Formula; System; Theory; Remark; Stable charge with the Fermi level at the VBM of amorphous HfO2 [e]; Stable charge with the Fermi level at the CBM of amorphous HfO2 [e]
interstitial O near the interface of amorphous HfO2 on amorphous SiO2; 0.3 Å into the amorphous HfO2 from interface 2, bonded to 2 O at charge +2, bonded to 1 Hf + 1 Si at charge -2; r²SCAN; "one site in one model; shallow levels aren't counted; includes a wider rearrangement of the stack; probably a metastable form; its depth differs with its charge"; 1; -2
near-interface oxygen vacancy in a-HfO2/a-Al2O3; 3.1 Å into the amorphous Al2O3 from interface 2, at a site bonded to 3 Al; HISS; "one site in one model; shallow levels aren't counted; the defect moves or rebonds away from this site; a lower structure may be missing"; 2; 0.00